Simulation summary

| Compound | Space group | System | Theory | Remark | Vibrational energy ħω of H in the fixed host (lower of two modes across the path) [meV] | Vibrational energy ħω of H in the fixed host (higher of two modes across the path) [meV] |
|---|---|---|---|---|---|---|
| NbB₂ | P6/mmm, hexagonal | Hᵢ diffusion, H adjacent to 2 B at the highest saddle for diffusion parallel to the (001) plane | r²SCAN | the real crystal is probably full of vacancies, unlike this ideal one | 192 | 231 |